Computed values

When TaTlSe4 [#187] is calculated with r²SCAN+D3(BJ), the formation enthalpy is -0.28 eV per atom.